DFT results

Within PBEsol+SOC, ordered Be2Hf0.25Zr0.75 (Fmmm) is found to have a formation energy of -0.16 eV/atom.

Within BEEF-vdW, ordered AlSb0.5As0.5 (P-6m2) is found to have a formation energy of -0.04 eV/atom.

Within SOGGA, Cu2Si2PBi3 (C2) (remark: doubtful: it includes the strain energy of another functional's geometry) is found to have a formation energy of 0.24 eV/atom.

Within MACE-MPA-0 (machine-learned potential), Ta7Cr (I4/mmm) is found to have a formation energy of 0.04 eV/atom.

Within SCAN+rVV10, Al1 Pd5 Zn4 (P4/mmm) (remark: doubtful: it includes the strain energy of another functional's geometry) is found to have a formation energy of -0.67 eV/atom.

Co1 Ir1 Rh1 V1 (Pmmm) was studied in SevenNet-l3i5 (machine-learned potential), where its formation energy equals -0.31 eV/atom.

Within r2SCAN+rVV10, Ti3MoCo2Si3 (Amm2) (remark: doubtful: it includes the strain energy of another functional's geometry) is found to have a formation energy of -0.72 eV/atom.

Within MACE-MPA-0 (machine-learned potential), Hf7TiC2N2 (Pmm2) is found to have a formation energy of -0.97 eV/atom.